{"compound": "zinc-blende gallium antimonide", "system": "[110] axis strained uniaxially by +1.5%", "method": "PET-MAD-S 1.6 (machine-learned potential)", "V/N [Å^3/atom]": 29.1}
{"compound": "rhombohedral Ga2B2N3As", "space_group": "R3m", "system": "at p = 1 GPa", "method": "LDA", "V/N [Å^3/atom]": 10.3}
{"compound": "monoclinic Mo5W2", "space_group": "C2/m", "system": "at p = 5 GPa", "method": "MACE-MPA-0 (machine-learned potential)", "V/N [Å^3/atom]": 15.6}
{"compound": "tetragonal GeSi9", "space_group": "I-4m2", "method": "GFN1-xTB (tight binding)", "V/N [Å^3/atom]": 22.2}